First-principles data

Calculations on C on O's site next to F on O's site in monoclinic HfO2 in P21/c (charge +2, spin 1/2, on the O site with 3 Hf at a mean 2.08 Å and the O site with 3 Hf at a mean 2.08 Å, about C1 symmetry, nucleus: F with 3 Hf at 2.15 to 2.25 Å, part of the defect, 2.74 Å from the atom with the most spin) with DFT-HSE06 (remark: in a test radical the isotropic part was over 25% off the all-electron value) yield a principal ¹⁹F hyperfine value (smallest in size) of 51.9 MHz, a principal ¹⁹F hyperfine value (middle in size) of 52.5 MHz, a principal ¹⁹F hyperfine value (largest in size) of 103 MHz and a core-polarization part of the isotropic ¹⁹F hyperfine coupling of -9.41 MHz. Calculations on a B-on-C substitution adjacent to interstitial F in 4H-SiC in P63mc, hexagonal (4H polytype, charge +1, spin 1/2, on the quasi-cubic site of C, about Cs symmetry, nucleus: F with 1 B at 1.43 Å and 1 Si at 1.68 Å, part of the defect, 1.43 Å from the atom with the most spin) with DFT-HSE06 (remark: in a test radical the isotropic part was over 25% off the all-electron value) yield a principal ¹⁹F hyperfine value (smallest in size) of 104 MHz, a principal ¹⁹F hyperfine value (middle in size) of 108 MHz, a principal ¹⁹F hyperfine value (largest in size) of 334 MHz and a core-polarization part of the isotropic ¹⁹F hyperfine coupling of -49.5 MHz. With DFT-HSE06, we obtain for F on O's site next to a vacancy of Zn in wurtzite ZnO in P63mc (charge 0, spin 1/2, about C1 symmetry, nucleus: F with 3 Zn at 2.04 to 2.06 Å, part of the defect, 3.65 Å from the atom with the most spin) (remark: in a test radical the isotropic part was over 25% off the all-electron value) a principal ¹⁹F hyperfine value (smallest in size) of 2.96 MHz, a principal ¹⁹F hyperfine value (middle in size) of -3.18 MHz, a principal ¹⁹F hyperfine value (largest in size) of -3.21 MHz and a core-polarization part of the isotropic ¹⁹F hyperfine coupling of -0.53 MHz. With DFT-HSE06, we obtain for a Mg-on-Zn substitution adjacent to interstitial F in InGaZnO4 in P2/m, monoclinic (Ga and Zn ordered in rows, charge 0, spin 1/2, about C1 symmetry, nucleus: F with 1 Ga at 1.85 Å and 1 Mg at 1.88 Å, part of the defect, 2.26 Å from the atom with the most spin) (remark: a lower, rearranged state exists; in a test radical the isotropic part was over 25% off the all-electron value) a principal ¹⁹F hyperfine value (smallest in size) of 0.55 MHz, a principal ¹⁹F hyperfine value (middle in size) of 0.88 MHz, a principal ¹⁹F hyperfine value (largest in size) of 199 MHz and a core-polarization part of the isotropic ¹⁹F hyperfine coupling of -43.9 MHz.